First-principles data

According to LDA, Al substituting for Mn in a sheet of MnBi2Te4 (1 in 4) (remark: doubtful: the moment doesn't fit the electron count, so bands are partly filled on this k-mesh) has a net spin moment of the cell of 14.22 μB and a largest spin moment on one atom of 4.223 μB.

At the MS2 level, the (110) surface of W5Mo2 in C2/m (4.3 Å film) (remark: doubtful: it includes the strain energy of another functional's geometry) shows a surface energy of 3.7 J/m².

At the PBEsol level, the (112̄0) trigonal zinc silicon nitride surface in P3m1, #156 (9.1 Å film) shows a mean distance to the nearest neighbour of 1.763 Å, a distance between the film's outermost nuclei of 8.269 Å and a shortest distance between two atoms of 1.638 Å.

According to optB88-vdW, cubic Cd₄SO₃ in P4̄3m, #215 (remark: doubtful: it includes the strain energy of another functional's geometry) has an energy of mixing from CdO and CdS in the F-43m structure of 41.89 meV/atom.

At the HSE06@PBE level, an Y dopant on a Ga site (Y(Ga)) in corundum-type gallium(III) oxide (1 in 16) shows a computed widest gap near the Fermi level of 4.368 eV and a computed gap between filled and empty levels of 4.368 eV. Measurements on undoped Ga2O3 (α, corundum, R-3c) find a band gap of 5.1 eV.

According to PBE, the (11-20) surface of SnSiGe2 in R3m (8.2 Å film, hydrogen-capped) has an ionization potential of 4.5 eV.

According to PBE, hexagonal Mn₉InGa₂ in P6̄2m, #189 (remark: doubtful) has a density of states within about 0.4 eV of the Fermi level of 1.095 states/eV per atom, a spin polarisation near the Fermi level of -13.20 % and a largest spin moment on one atom of 1.065 μB.

According to PBEsol, the (1 0 0) tetragonal Pb₄SnSe₅ surface in I4/mmm, #139 (4.3 Å film) has a computed smallest direct gap of 1.349 eV.